Hf7AlN2 (space group Fm-3m) by DFT-r2SCAN → E_form -0.83 eV atom⁻¹
BaFeMnP2 (space group I-4m2) by DFT-PBEsol → E_form -0.87 eV atom⁻¹
KCuC2N2 (space group R-3m) by DFT-PBEsol → E_form 0.04 eV atom⁻¹
Hg3TeSe2 (space group Cmc21) by GAM → E_form -0.05 eV atom⁻¹
In5AlP4Sb2 (space group Cm) by DFT-PBEsol → E_form -0.15 eV atom⁻¹
sodium chromium disulfide (NaCrS2) (space group P-3m1) by PET-OMat-S (machine-learned potential) → E_form -0.95 eV atom⁻¹
FeMnCo2Pt8 (space group P-31m) by r2SCAN+rVV10 → E_form -0.20 eV atom⁻¹
NbSnS2Se2 (space group P-3m1) by HSE06+D3(BJ) (remark: doubtful: it includes the strain energy of another functional's geometry) → E_form -0.73 eV atom⁻¹
Sr2Pt3LiSb4 (space group P-4m2) by mBEEF (remark: doubtful: it includes the strain energy of another functional's geometry) → E_form -0.95 eV atom⁻¹
CrAl2 (space group Pnma), spins ferromagnetic by DFT (LDA) (remark: doubtful: it includes the strain energy of another functional's geometry) → E_form -0.04 eV atom⁻¹
TaW3Te8 (space group P-6m2) by DFT (LDA) (remark: doubtful: it includes the strain energy of another functional's geometry) → E_form -0.15 eV atom⁻¹
NaCdCO3F (space group P-6m2) by BLYP → E_form -1.73 eV atom⁻¹
HfNi2Sb (space group Fm-3m) by DFT-PBEsol → E_form -0.42 eV atom⁻¹
In2Al4N3As3 (space group Cm) by DFT-PBEsol → E_form -0.45 eV atom⁻¹
C16H4F6P2Te2 (space group P-1) by rVV10 → E_form -0.28 eV atom⁻¹
WMo3Se3Te5 (space group P3m1) by PET-OMat-S (machine-learned potential) (remark: doubtful: it includes the strain energy of another functional's geometry) → E_form -0.35 eV atom⁻¹
CsRbK4I6 (space group C2/m) by BEEF-vdW (remark: doubtful: it includes the strain energy of another functional's geometry) → E_form -1.72 eV atom⁻¹
Na2InH5 (space group P4/mmm) by SCAN → E_form 0.04 eV atom⁻¹
Ag7Sn2 (space group P-3m1) by DFT-PBEsol → E_form -0.01 eV atom⁻¹
Li2HfSSe2 (space group C2/m) by DFT-PBEsol → E_form -1.32 eV atom⁻¹
CaLa2Nb2O9 (space group I4/mmm) by vdW-DF-C09 (remark: doubtful: it includes the strain energy of another functional's geometry) → E_form -3.42 eV atom⁻¹
Ti2CoNiSi4 (space group Pm) by DFT-r2SCAN → E_form -0.55 eV atom⁻¹
Ga2Al2NAs3 (space group P3m1) by PBEsol+D3(BJ) (remark: doubtful: it includes the strain energy of another functional's geometry) → E_form -0.31 eV atom⁻¹
Zn3NbAu4 (space group P4/mmm) by DFT-PBEsol → E_form -0.21 eV atom⁻¹